compound  space group  system  theory  remark  conduction-band effective mass [m_0]
GeZr₂O₆  C2, No. 5  -  PBEsol  -  1.16
Cs2PbMgBr6  P4/mmm  -  PBEsol  -  0.42
ordered PbS₀.₅Se₀.₅  -  2D sheet, +1% in-plane biaxial strain  vdW-DF-cx  -  0.15
Sc3InN4  R-3m  -  r²SCAN  -  0.46
Pb₂HfSnO₆ (lead hafnium tin oxide)  I4mm, No. 107  -  AM05  -  0.31
NaScZr₂O₆ (sodium scandium zirconium oxide)  I4̄2m, No. 121  -  PBE  doubtful  2.35
Cs₂SnBr₄Cl₂  I4/mmm, No. 139  -  LDA  -  0.31
KInP₂S₇  C2, No. 5  -  LDA  -  1.35
LaYSc₂O₆ (lanthanum yttrium scandium oxide)  P3̄m1, No. 164  -  PBEsol  -  0.94
ScIn2AlO6  R3  +2% uniaxial strain along [0001], other dimensions held  PBE  -  0.31
Y₂TaNbO₈ (yttrium tantalum niobium oxide)  P2, No. 3  at 12 GPa  PBE  doubtful: the k-points may have missed a band edge, or a crossing of bands  3.22
InGa₃AlP₅ (indium gallium aluminum phosphide)  R3m, No. 160  -  r²SCAN+rVV10  -  0.16
ordered Ge₁.₅Si₁.₅N₄  Pm, No. 6  biaxially strained by +2% in the (010) plane, cell otherwise fixed  PBEsol  -  0.36
GeSn₂N₄  P2₁/m, No. 11  -  PBE  -  0.11
In₄AlP₄As  Imm2, No. 44  -  SCAN  -  0.09
ordered Ge₀.₅Si₀.₅O₂  Imm2, No. 44  at 7.5 GPa  PBE  -  0.60
Sc₄AlInN₆ (scandium aluminum indium nitride)  Pm, No. 6  -  LDA  doubtful  0.38
SnGeSiCO₈  Imm2, No. 44  -  PBE  -  0.38
In₆Al₂P₇As  P3m1, No. 156  using the Ga₆Al₂P₇As cell parameters  r²SCAN  -  0.36
TiSnS4  P-3m1  -  rev-vdW-DF2  -  0.68
Al2InGaO6  R3  +1% biaxial strain in the (0001) plane  PBE  -  0.29
ZnCdMg₄O₆ (zinc cadmium magnesium oxide)  Cm, No. 8  -  PBE  -  0.25
GeSi5N8  Pm  +3% biaxial strain in the (001) plane  revPBE  -  0.51
Al3As2Sb  I-4m2  +1.5% uniaxial strain along [001], other dimensions held  PBE  -  0.10